First-principles data

compound	system	method	remark	result
amorphous In-Ga-O with In:Ga = 3:1	In atom (neighbours O at 2.11, 2.13, 2.14, 2.18, 2.22 and 2.28 Å; nearest metal In at 3.16 Å; 2.71 Å from the defect) at interstitial H (charge +1; as a hydroxyl; nearest metals In at 2.4 Å, Ga at 2.7 Å, In at 2.7 Å, In at 2.8 Å and In at 2.9 Å)	r2SCAN	not checked against measurements; a learned potential made the glass; without the cell's charged background, about 0.2 eV higher per unit of positive charge; with the core hole its sign may differ	initial-state In 1s binding energy relative to the average for indium in the defect-free film -0.13 eV; initial-state In 1s core-level binding energy shift relative to the same atom in the defect-free structure 0.39 eV
one Li atom on free-standing monolayer h-BN with a single B vacancy	where it lands, in a periodic sheet of 71 atoms	r2SCAN+rVV10	-	HOMO energy referenced to vacuum at the atom-bearing face -5.69 eV; E$_{LUMO}$ − E$_{vac}$ (atom side) -4.10 eV
Ti(N(CH3)2)2Cl2 adsorbed on Al-terminated Al3Ti(110)	-	detailed balance with unit sticking on optB88-vdW//rev-vdW-DF2	the same calculation in rev-vdW-DF2 missed its lab check on binding energies	common logarithm of the desorption rate coefficient k$_{des}$ in s⁻¹ at 200 °C -1.2; common logarithm of the desorption rate coefficient k$_{des}$ in s⁻¹ at 300 °C 2.8; common logarithm of the desorption rate coefficient k$_{des}$ in s⁻¹ at 400 °C 5.5
4H-SiC	vacancy–hydrogen defect pair ($\mathrm{V_{Si}}$–$\mathrm{H_{i}}$), 4H polytype, charge -3, on the Si site with 4 C at 1.88 to 1.89 Å, atom: C with 3 Si at 1.77 to 1.78 Å, 2.1 Å from the defect	r2SCAN	-	ground-state Bader charge of C -2.65 e; defect-induced change in the Bader charge on carbon 0.08 e